crystal & case & functional & remark & result \\
\hline
additional Cl adatom on Mo(110) already carrying 8.9 Cl atoms/nm² & surface cell area 1.12 nm² & optB88-vdW//rev-vdW-DF2 & the same calculation in rev-vdW-DF2 missed its lab check on clean surfaces & ΔE_ads (negative for stable adsorption) -2.79 eV; adsorption energy relative to that on the clean surface (positive = destabilized) 1.59 eV \\
MeCHO adsorbed on hydroxylated α-Al2O3(0001), with 15.3 bridging OH per nm² & intact molecule, surface coverage 0.73 nm^-2 & ωB97M-V//r²SCAN+rVV10 & not checked against measurements & binding energy to the surface (negative if bound) -0.54 eV \\